[r2SCAN+rVV10] tetragonal thallium tin telluride Tl4SnTe3 (I4/mcm, No. 140): B_0 = 34 GPa
[r2SCAN+U+rVV10] AlMoF6 (P21/c): B_0 = 41 GPa
[r2SCAN+rVV10] HfTa2Sb (P42/mmc): B_0 = 171 GPa
[r²SCAN] IrPt2 (P63/mmc): B_0 = 305 GPa
[r²SCAN] triclinic Mg11Ba2Tl2Sb2F34 (P-1, No. 2): B_0 = 56 GPa
[GGA-PBEsol] hexagonal lanthanum palladium arsenide LaPdAs (P63/mmc, No. 194): B_0 = 103 GPa
[r2SCAN+U] Cu3CoAl2O6 (P63/mcm): B_0 = 190 GPa
[r2SCAN+U] tetragonal mercury hafnium vanadium oxide HgHfV2O8 (I-4, No. 82): B_0 = 166 GPa
[r2SCAN+D4] monoclinic ScBr2Cl (C2/m, No. 12): B_0 = 19 GPa
[r²SCAN] tetragonal hafnium niobium nitride HfNb4N (P4/nmm, No. 129): B_0 = 193 GPa
[r²SCAN] monoclinic Pa3Tc2RhSn3 intermetallic (C2/m, No. 12): B_0 = 90 GPa
[GGA-PBEsol] tetragonal CaCuAg5 intermetallic (I-4m2, No. 119): B_0 = 93 GPa
[r²SCAN] YNi2Si2 (I4/mmm): B_0 = 146 GPa
[GGA-PBEsol] tetragonal TaPd4 intermetallic (I4/m, No. 87): B_0 = 226 GPa
[r²SCAN] CuPt-ordered GaInP2: B_0 = 76 GPa
[r2SCAN+rVV10] trigonal thallium aluminum tungsten oxide TlAlW2O8 (P-3m1, No. 164): B_0 = 51 GPa
[r²SCAN] LaIr2B2 (Fddd): B_0 = 197 GPa
[r2SCAN+U] monoclinic aluminum tungsten oxide AlWO4 (C2/m, No. 12): B_0 = 265 GPa
[r²SCAN] monoclinic cobalt monogermanide: B_0 = 169 GPa
[r²SCAN] trigonal CdCuTlSiS4 (P31, No. 144): B_0 = 54 GPa
[r²SCAN] AlGeTaO6 (P42nm): B_0 = 245 GPa
[r2SCAN+rVV10] K2In2BiSb (Cm): B_0 = 24 GPa
[r2SCAN+rVV10] BiSbS4 (C2/m): B_0 = 35 GPa
[r²SCAN] triclinic magnesium niobium oxide MgNb4O10 (P1, No. 1): B_0 = 162 GPa